Calculated properties

Within RPBE, the (105) surface of BiIn4Te3 (space group I4/mmm) (remark: perhaps lowered by a distortion) is found to have a γ_surf of 0.16 J/m².

Within r2SCAN, the (100) surface of Cu16GaAl15Se16S16 (space group C2) (remark: perhaps lowered by a distortion) is found to have a γ_surf of 1.00 J/m².

Within DD-r2SCANH, C6N16 (space group P63/m) is found to have a smallest vertical gap relative to the band gap E_g, both from DD-r2SCANH of 0.00 eV.

The (0001) surface of Ba5Nb4O15 (space group P-3m1) was studied in G₀W₀@r2SCAN, with the vacuum from r2SCAN, where its IP (G0W0) equals 6.13 eV and its G0W0 electron affinity equals 1.62 eV.

Within r2SCAN, the (01-1) surface of ZrBe8Sn7As12P4 (space group P1) (remark: may be polar) is found to have a γ_surf of 0.95 J/m².

The (010) face of Al1 Pd2 Sr1 (space group #62) was studied in r2SCAN, where its workfunction equals 3.41 eV.

The (11-3) face of Ga4 Mn3 (space group #12) was studied in r2SCAN, where its γ_surf equals 1.11 J/m².

Within the study of adsorption in HSE06 (starting from r2SCAN's structures), the (111) face of B1 Ce1 Ni1 Rh2 (space group #99) (slab: large) is found to have an energy of nitrogen adsorption with the Heyd–Scuseria–Ernzerhof (HSE06) functional of -1.72 eV.

Within DD-r2SCANH with spin-orbit coupling, K1 Li2 P1 Te4 (space group #121) is found to have a smallest vertical gap relative to the band gap E_g, both from DD-r2SCANH of 0.00 eV.

Within r2SCAN, Cu2 Pd1 (space group #164) is found to have a volume per atom of 12.8 Å³/atom.

Experiment gives CdSnO3 (R-3) a band gap of 3.07 eV (ilmenite). Experiment gives CdSnO3 (perovskite type, Pnma) a density of 7.615 g/cm³ (X-ray cell volume). Within HSE06, ilmenite CdSnO3 (space group R-3) is found to have a theoretical E_g (direct) of 2.91 eV, a theoretical E_g^SOC of 2.84 eV, a mass per unit volume of 7.14 g/cm³ and an energy above the lowest-energy combination of other phases of 5 meV/atom.

The (111) face of Al2 Pt5 Zn1 (space group #65) was studied in RPBE, where its workfunction equals 4.71 eV.

Sb2 Si1 V4 (space group #140) was studied in r2SCAN, where its magnetization M equals 0.00 μ_B/atom.

The (001) face of C2 Cr2 V1 (space group #63) was studied in r2SCAN+rVV10, where its γ_surf equals 2.72 J/m².

Within r2SCAN, half-Heusler YPdBi (space group F-43m) is found to have a mass per unit volume of 8.99 g/cm³, an energy above the lowest-energy combination of other phases of -144 meV/atom and a cohesive energy of 4.55 eV per atom.

Dy4Se7 (space group Pc) was studied in r2SCAN, where its volume per atom equals 24.1 Å³/atom.

Within HSE06, Cd1 Hg3 S4 (space group #121) is found to have a theoretical E_g (direct) of 0.82 eV and a theoretical E_g^SOC of 0.80 eV.

Within r2SCAN, Nb1 Ta2 W8 (space group #12) is found to have a magnetization M of 0.00 μ_B/atom.

As measured, Ba1 O3 Zr1 (cubic perovskite, Pm-3m) has a smallest direct gap of 5.3 eV (Γ-Γ). Ba1 O3 Zr1 (space group #140) was studied in HSE06, where its theoretical E_g (direct) equals 4.74 eV.

Cl6 Na1 Rb2 Y1 (space group #225) was studied in r2SCAN, where its volume per atom equals 30.1 Å³/atom.

Mn3 Os1 Zr2 (space group #194) was studied in r2SCAN, where its theoretical bandgap energy equals 0.00 eV.

The (130) face of C1 N2 Ti4 (space group #63) was studied in r2SCAN, where its γ_surf equals 2.05 J/m².

Within r2SCAN, Al8 C4 Mg1 Ni4 Ti12 (space group #216) (no spin) is found to have a mass per unit volume of 4.78 g/cm³, a cohesive energy of 5.27 eV per atom and a N(E_F) of 0.698 per eV per atom.

Rh1 Sn1 Ta1 (space group #216) was studied in r2SCAN+rVV10, where its magnetization M equals 0.00 μ_B/atom.